Calculated properties

Q: What does r²SCAN+rVV10 give for tetragonal HfO2 (001) on a tetragonal SnO2 (100) substrate?
A: The work of separation per unit area is 2.03 J m-2, the shortest interfacial contact distance is 1.99 Å and the potential step due to the interface dipole is -0.454 eV.

Q: What does r²SCAN+rVV10 with HSE06 band edges give for NaCl-type HoAs (100) deposited on orthorhombic YCuS2 (100) (remark: this method failed a lab check: a barrier's change between two metals on one substrate; 4f levels left out)?
A: The n-type Schottky barrier is 1.08 eV and the p-type Schottky barrier is 1.57 eV.

Q: What does DFT-r2SCAN give for Ti2Si [I4/mcm, tetragonal]?
A: The energy liberated by reaction with solid Al is 1.05 eV per Al atom and the mass of Al taken up in step 1 relative to initial sample mass is 3.3 %.

Q: What does r²SCAN+rVV10 with HSE06 band edges give for R-3c AlF3(10-11) on Pnma LaAsTe(100)?
A: The valence band lineup (film measured from the substrate) is -9.94 eV and the conduction band lineup (film measured from the substrate) is 0.346 eV.

Q: What does r²SCAN+rVV10 with HSE06 band edges give for CaI2 on GaGeTe (remark: this method failed a lab check: barrier for holes)?
A: The valence band lineup (bottom layer measured from the top layer) is 1.79 eV.

Task: estimate the r²SCAN+rVV10 result for tetragonal CoPt (001) on a tetragonal BaHfN2 (001) substrate.
Answer: shortest interfacial contact distance 3.16 Å and potential step due to the interface dipole 2.99 eV

Task: estimate the r²SCAN+rVV10 result for a bilayer with ZrSSe on top of WTeS.
Answer: binding energy per unit area 15.7 meV/Å^2, interface spacing 3.36 Å and interface dipole barrier 0.0432 eV

Task: estimate the r²SCAN+rVV10 with HSE06 band edges result for the hexagonal MoSe2 (0001)/orthorhombic Ca3GeO (110) heterojunction.
Answer: valence band lineup (film measured from the substrate) -1.22 eV and conduction band lineup (film measured from the substrate) -0.430 eV

Q: What does DFT-r2SCAN give for Zr2Zn2Al [Cmmm]?
A: The volume is 18 Å³/atom.

Q: What does r²SCAN+rVV10 with HSE06 band edges give for Pm-3m CoAl(100) on Fm-3m MgO(100) (remark: this method failed a lab check: a barrier's change between two metals on one substrate)?
A: The n-type Schottky barrier is 2.29 eV and the p-type Schottky barrier is 4.40 eV.

Task: estimate the r²SCAN+rVV10 result for I41/amd Sn(101) on I4/m Ti5Se4(110).
Answer: work of separation per unit area 0.869 J m-2, shortest interfacial contact distance 2.84 Å and contact potential 0.510 eV

In experiments on Cr on Si, the Schottky barrier for electrons is 0.61 eV (thick diode, I-V) and the Schottky barrier for holes is 0.5 eV (p-type Si).
Q: What does r²SCAN with HSE06 band edges give for a Cr contact to Si (001)?
A: The n-type Schottky barrier is 0.488 eV and the p-type Schottky barrier is 0.631 eV.

Task: estimate the r²SCAN with hybrid band edges result for Zr0.1Si0.9O2/4H-SiC (remark: a learned potential made the glass).
Answer: valence band offset (VBO, barrier for holes) 3.56 eV

Q: What does r²SCAN+rVV10 give for body-centered tetragonal In (101) on a kagome CoSn (0001) substrate?
A: The work of separation per unit area is 2.58 J m-2, the shortest interfacial contact distance is 2.58 Å and the contact potential is -0.806 eV.

Q: What does r²SCAN+rVV10 give for α-Al (111) on a monoclinic InNbO4 (110) substrate?
A: The shortest interfacial contact distance is 1.86 Å and the potential step due to the interface dipole is 0.515 eV.

Task: estimate the r²SCAN+rVV10 with HSE06 band edges result for the monoclinic As2Te3 (100)/rhombohedral ZnPdF6 (0001) heterojunction.
Answer: valence band lineup (film measured from the substrate) 2.64 eV and conduction band lineup (film measured from the substrate) -0.593 eV